DFT results

| Compound | Symmetry | Theory | Remark | Result | observed |
|---|---|---|---|---|---|
| GeO9V3 | No. 130 | r2SCANh | - | theoretical least direct gap 2.16 eV; density 3.38 g/cm³; energy above competing phases 30 meV/atom | - |
| GaGe2LiTe6 | No. 9 | HSEsol | - | theoretical least direct gap 1.05 eV; theoretical band gap with spin-orbit coupling 0.86 eV; density 5.03 g/cm³; energy above competing phases 21 meV/atom | - |
| O7PbTi3 | No. 11 | HSE06 | - | theoretical least direct gap 3.79 eV; density 5.77 g/cm³; energy above competing phases -3 meV/atom | density 5790 kg/m³ (monoclinic) |
| ordered Mg0.75Zn0.25Te | No. 121 | HSE06 | - | theoretical least direct gap 2.94 eV; theoretical band gap with spin-orbit coupling 2.65 eV | - |
| rhombohedral Sb2Se3 | - | HSE06 | - | theoretical least direct gap 0.38 eV | Sb2Se3 (orthorhombic, Pnma): smallest direct gap 1.17 eV (298 K) |
| CaGeTe2 | R-3m | HSE06 | - | theoretical least direct gap 2.09 eV; theoretical band gap with spin-orbit coupling 1.89 eV; density 5.13 g/cm³; energy above competing phases 97 meV/atom | - |
| AgGaS4Zn2 | No. 121 | HSE06 | - | theoretical least direct gap 2.72 eV | - |
| In2Se3Zr | No. 11 | r2SCAN | - | theoretical least direct gap 0.44 eV | - |
| Al4CO4 | No. 36 | HSE06 | - | theoretical least direct gap 5.34 eV | - |
| Zn3BeTe4 | I-42m | HSE06 | - | theoretical least direct gap 2.73 eV; theoretical band gap with spin-orbit coupling 2.42 eV | - |
| CaZnSi3O8 | P-1 | HSE06 | - | theoretical least direct gap 6.08 eV | - |
| Be2Te3Zn | No. 9 | HSE06 | - | theoretical least direct gap 3.11 eV; density 5.29 g/cm³; energy above competing phases 14 meV/atom | - |
| TlSe-type InTe2Tl | - | HSE06 | - | theoretical least direct gap 1.08 eV | - |
| In2O6SnZn | No. 146 | HSE06 | - | theoretical least direct gap 2.97 eV | - |
| Ca2O6RuTb | No. 14 | HSE06 | 4f levels left out | theoretical least direct gap 2.70 eV | - |
| K2MgSiTe4 | I-42m | HSE06 | - | theoretical least direct gap 2.08 eV; density 3.97 g/cm³; energy above competing phases -7 meV/atom | - |